DFT results

Mo₃TaHf₂ in Cmm2, #35 by r²SCAN → mean density of states in a window of roughly ±0.2 eV centred on EF 1.005 states/eV per atom, ħω_p (directional average) 5.884 eV, ρ0λ averaged over transport directions 7.522 10⁻¹⁶ Ω m²
PtZrGe in F4̄3m, #216 by HSE06 (remark: without LO-TO splitting) → top zone-centre optical mode 216 cm-1
AlCu₂Ag in I4̄m2, #119 by r²SCAN → mean density of states in a window of roughly ±0.2 eV centred on EF 0.298 states/eV per atom, Fermi-surface average of vF 10.39 10⁵ m/s, ħω_p (directional average) 8.419 eV, unscreened plasma energy in the basal plane 8.656 eV, Drude plasma energy ħω_p along the c axis 7.923 eV, ρ0λ averaged over transport directions 8.090 10⁻¹⁶ Ω m²
Al₃Co₂ in P3̄m1, #164 by r²SCAN → cell volume per atom 13 Å³/atom
SrPb₂BaO₄ in P4/mmm, #123 by PBEsol (remark: doubtful: the gap is so narrow that the bands may be inverted) → electron effective mass m* 0.09 m_e
Ba₂GeI₆ in R3̄m, #166 by PET-OMAD-S+D3(BJ) (machine-learned potential) (remark: without LO-TO splitting) → top zone-centre optical mode 148 cm-1
Ta2FeCoPt4 in Cmmm by vdW-DF-cx (remark: doubtful: it includes the strain energy of another functional's geometry) → formation energy from the elements -0.6 eV atom⁻¹
SnCuBaGe₂ in I4mm, #107 by PBEsol → formation energy from the elements -0.4 eV atom⁻¹
CaAg2SeTe in P3m1 by PBEsol → cell volume per atom 24 Å³/atom
CuPd₂Mg in P4/mmm, #123 by PBEsol → cell volume per atom 14 Å³/atom
TiAlO3 in R-3, +0.5% biaxial strain in the (0001) plane by HSE06 → magnetic moment per atom 0.2 Bohr magnetons per atom
Al₂Ga₃InSb₆ in Cm, #8 by PBEsol → GH 28.10 GPa, Young's modulus (Voigt–Reuss–Hill average) 71.09 GPa, maximum zone-centre vibrational frequency of the computational cell 313.3 cm-1, E_mix (ref. Ga₂AlSb₃ and In₂AlSb₃, both Cm) 5.552 meV per atom, Poisson's ratio νH in the Hill approximation 0.265, Vickers hardness HV from an empirical formula 4.243 GPa
V2MoTe6 in C2/m, -2.25% uniaxial strain along [010], other dimensions held by r²SCAN+D3(BJ) → ⟨dNN⟩ 2.615 Å, smallest first-neighbour distance of tellurium 2.542 Å, longest center-to-vertex distance in the Te coordination polyhedron 2.831 Å
SnGeSi2O8 in Immm by r²SCAN → formation energy from the elements -2.3 eV atom⁻¹
GaBNP in Pmc21, -1.2% uniaxial strain along [100] by r²SCAN → cell volume per atom 12 Å³/atom
Al₂In₂AsSb₃ in P4̄m2, #115 by r²SCAN → cell parameter a 4.412 Å, c 12.48 Å, density 4.949 g/cm³, ⟨dNN⟩ 2.675 Å
Bi₂GeO₅ in Cmc2₁, #36, +1.5% biaxial strain parallel to (100), zero out-of-plane strain by HSE06 → calculated direct band gap 3.768 eV; vs experiment: Bi2GeO5 (orthorhombic, Cmc21): optical gap 3.35 eV (powder, nanostructure, from absorption edge near 370 nm, nanosheet microflowers, UV-vis diffuse reflectance)
Al₂MoTi₃C₂ in P3m1, #156 by PET-OMat-S (machine-learned potential) → bulk modulus 148 GPa
InLuRb₂I₆ in Fm3̄m, #225 by r²SCAN → direction-averaged optical dielectric constant 3.793, static refractive index n(0) averaged over directions 1.948, Δn (ne − no) 0.000
Au₂ScMg in P6₃/mmc, #194 by r²SCAN+SOC → formation energy from the elements -0.8 eV atom⁻¹
double perovskite InNaCs₂Br₆ by PBEsol → calculated bandgap 1.9 eV
SnBiTlHgBr₄ in Cm, #8 by r²SCAN+D3(BJ) (remark: doubtful) → hole eff. mass (directional harmonic avg.) 0.365 m_e
InSc₂ZnN in P4/mmm, #123, at the lattice parameters of MgSc₂InN by MACE-MPA-0 (machine-learned potential) → lowest Γ-point phonon frequency excluding acoustic modes (imaginary reported as negative) -78.20 cm-1
NiAu₂ScB in P4/mmm, #123 by HSEsol → cell volume per atom 15 Å³/atom